Calculated properties

r²SCAN predicts that orthorhombic Ag2BiF6 in Pmn2_1 has a total spin mag. moment incl. SO coupling of 0.98 μB per formula unit.
r²SCAN predicts that orthorhombic CsIrWO6 in Imma has a total spin mag. moment incl. SO coupling of 0.19 μB per formula unit.
r²SCAN predicts that rhombohedral Ba3Au2 in R-3 has a total spin mag. moment incl. SO coupling of 0.13 μB per formula unit.
r²SCAN predicts that Sr2BiIrO6 in P21/c has a total spin mag. moment incl. SO coupling of 0.33 μB per formula unit.